crystal; space group; system; theory; result
As4BeGe2Mg; No. 82; -; PBEsol; bulk modulus 65 GPa
AlB2-type CaSi2; -; at a pressure of 5 GPa; HISS; lowest zone-centre optic mode frequency (negative when imaginary) -90.91 cm^-1
Ga2TiZn; No. 12; -; HSE06; cell volume per atom 15.0 A^3/atom
C2Ta3; No. 127; -; r²SCAN+SOC; near-Fermi-level density of states (DOS, window half-width ≈ 0.4 eV) 0.382 states/eV per atom
AuCu2Zn; No. 139; -; rev-vdW-DF2; "near-Fermi-level density of states (DOS, window half-width ≈ 0.2 eV) 0.288 states/eV per atom; average vF 11.60 10⁵ m/s"
Ag2F5OSb; No. 44; -; r²SCAN+D3(BJ); conduction-band effective mass 0.54 mₑ
Ca2CsRbSb2; No. 99; -; PBE0; computed bandgap 2.80 eV
CaHfN2; I41/amd; -; r²SCAN+rVV10; computed bandgap 0.46 eV